Computed values

According to harmonic transition-state theory on r2SCAN+rVV10//rev-vdW-DF2, the reaction Ru(CH3NC(CH3)NCH2)(Me-amd)* → Ru(Me-amd)* + CH3NC(CH3)NCH2* on Al-terminated RuAl(100) (Me-amd: N,N'-dimethylacetamidinate) (remark: the same calculation in rev-vdW-DF2 missed its lab check on barriers; the barrier may be far too high, as the path may not begin at the reactant's lowest pose) has a log10 of the forward rate constant in s⁻¹ at 200 °C of -2.9, a log10 of the forward rate constant in s⁻¹ at 300 °C of 0.0, a log10 of the forward rate constant in s⁻¹ at 400 °C of 2.0 and a base-10 logarithm of the per-site reverse rate constant in s⁻¹ at 300 °C and unit coverages of 4.6. At the harmonic transition-state theory on optB88-vdW//rev-vdW-DF2 level, the elementary step SiCl₃OC(CH₃)(CHC(CH₃)(O))* → SiCl₂OC(CH₃)(CHC(CH₃)(O))* + Cl* over the Co/Si-terminated CoSi(100) slab (remark: the same calculation in rev-vdW-DF2 missed its lab check on barriers; a lower, chelated state may have been missed) shows a log10 of the forward rate constant in s⁻¹ at 200 °C of 5.2, a log10 of the forward rate constant in s⁻¹ at 300 °C of 6.5 and a log10 of the forward rate constant in s⁻¹ at 400 °C of 7.5. According to harmonic transition-state theory on r2SCAN+rVV10//rev-vdW-DF2, the reaction Ti(N(CH3)2)2Cl* → Ti(N(CH3)2)2* + Cl* on Al-terminated Al3Ti(110) (remark: the same calculation in rev-vdW-DF2 missed its lab check on barriers; may include the slab's own magnetism) has a log10 of the forward rate constant in s⁻¹ at 200 °C of 9.0, a log10 of the forward rate constant in s⁻¹ at 300 °C of 9.7, a log10 of the forward rate constant in s⁻¹ at 400 °C of 10.2 and a base-10 logarithm of the per-site reverse rate constant in s⁻¹ at 300 °C and unit coverages of 11.5. According to harmonic transition-state theory on RPBE//rev-vdW-DF2, the loss of one H atom from adsorbed Ti(NH₂)Br₄ to the N/Ti-terminated TiN(100) surface, leaving Ti(NH)Br₄* and H* has a log10 of the forward rate constant in s⁻¹ at 200 °C of -0.1, a log10 of the forward rate constant in s⁻¹ at 300 °C of 2.2, a log10 of the forward rate constant in s⁻¹ at 400 °C of 3.8 and a base-10 logarithm of the per-site reverse rate constant in s⁻¹ at 300 °C and unit coverages of 7.0. At the harmonic transition-state theory on optB88-vdW//rev-vdW-DF2 level, splitting of chemisorbed SiI₂N(CH₃)₂ into adsorbed SiIN(CH₃)₂ and an iodine adatom on Si-terminated WSi₂(112) with the tetragonal structure (remark: the same calculation in rev-vdW-DF2 missed its lab check on barriers) shows a log10 of the forward rate constant in s⁻¹ at 200 °C of 11.9, a log10 of the forward rate constant in s⁻¹ at 300 °C of 12.0, a log10 of the forward rate constant in s⁻¹ at 400 °C of 12.1 and a base-10 logarithm of the per-site reverse rate constant in s⁻¹ at 300 °C and unit coverages of 9.4. At the harmonic transition-state theory on RPBE//rev-vdW-DF2 level, the reaction Ru(tmm)* → Ru* + tmm* on Ru(0001) (tmm: trimethylenemethane) shows a log10 of the forward rate constant in s⁻¹ at 200 °C of 7.7, a log10 of the forward rate constant in s⁻¹ at 300 °C of 8.6, a log10 of the forward rate constant in s⁻¹ at 400 °C of 9.2 and a base-10 logarithm of the per-site reverse rate constant in s⁻¹ at 300 °C and unit coverages of 5.5. According to harmonic transition-state theory on rev-vdW-DF2, dissociation of adsorbed SiH₃OC(CH₃)(CHC(CH₃)(O)) into adsorbed SiH₂OC(CH₃)(CHC(CH₃)(O)) and an adsorbed H atom on the (111) surface of Ni (remark: this method missed its lab check on barriers; a lower, chelated state may have been missed; it probably has a faster way to split; no saddle was found on the path; further bonds break past the saddle) has a log10 of the forward rate constant in s⁻¹ at 200 °C of 13.0, a log10 of the forward rate constant in s⁻¹ at 300 °C of 13.1 and a log10 of the forward rate constant in s⁻¹ at 400 °C of 13.1. At the harmonic transition-state theory on r2SCAN+rVV10//rev-vdW-DF2 level, the formation of MoON* and O* from MoO₂N* on the Mo/N-terminated β-Mo₂N(001) slab (remark: the same calculation in rev-vdW-DF2 missed its lab check on barriers) shows a log10 of the forward rate constant in s⁻¹ at 200 °C of 0.6, a log10 of the forward rate constant in s⁻¹ at 300 °C of 2.8, a log10 of the forward rate constant in s⁻¹ at 400 °C of 4.4 and a base-10 logarithm of the per-site reverse rate constant in s⁻¹ at 300 °C and unit coverages of 9.9. According to harmonic transition-state theory on RPBE//rev-vdW-DF2, the reaction Al(N(CH3)2)(dmap)* → Al(N(CH3)2)* + dmap* on Al/Ni-terminated NiAl(110) (dmap: 1-dimethylamino-2-propoxide) (remark: a much lower path may exist; DFT didn't follow the whole path) has a log10 of the forward rate constant in s⁻¹ at 200 °C of -2.8, a log10 of the forward rate constant in s⁻¹ at 300 °C of 0.2, a log10 of the forward rate constant in s⁻¹ at 400 °C of 2.3 and a base-10 logarithm of the per-site reverse rate constant in s⁻¹ at 300 °C and unit coverages of 6.3. According to harmonic transition-state theory on r2SCAN+rVV10//rev-vdW-DF2, CH₂N* dissociation to HCN* + H* at the (110) surface of molybdenum (remark: the same calculation in rev-vdW-DF2 missed its lab check on barriers) has a log10 of the forward rate constant in s⁻¹ at 200 °C of 11.2, a log10 of the forward rate constant in s⁻¹ at 300 °C of 11.5, a log10 of the forward rate constant in s⁻¹ at 400 °C of 11.8 and a base-10 logarithm of the per-site reverse rate constant in s⁻¹ at 300 °C and unit coverages of 3.0. According to harmonic transition-state theory on optB88-vdW//rev-vdW-DF2, splitting of chemisorbed CH₃CH(CH₃)NCH₂ into adsorbed CH₃CH(CH₃)NCH and a hydrogen adatom on Si-terminated CoSi₂(111) (remark: the same calculation in rev-vdW-DF2 missed its lab check on barriers) has a log10 of the forward rate constant in s⁻¹ at 200 °C of 7.5, a log10 of the forward rate constant in s⁻¹ at 300 °C of 8.6, a log10 of the forward rate constant in s⁻¹ at 400 °C of 9.3, a base-10 logarithm of the per-site reverse rate constant in s⁻¹ at 300 °C and unit coverages of 5.8 and a log10 of the reaction probability per gas-surface collision at 300 °C of 0.0. At the harmonic transition-state theory on rev-vdW-DF2 level, the reaction Ir(CH2CCH2)* → Ir* + CH2CCH2* on Ir(111) (remark: this method missed its lab check on barriers) shows a log10 of the forward rate constant in s⁻¹ at 200 °C of 6.7, a log10 of the forward rate constant in s⁻¹ at 300 °C of 7.7, a log10 of the forward rate constant in s⁻¹ at 400 °C of 8.5 and a base-10 logarithm of the per-site reverse rate constant in s⁻¹ at 300 °C and unit coverages of 9.1.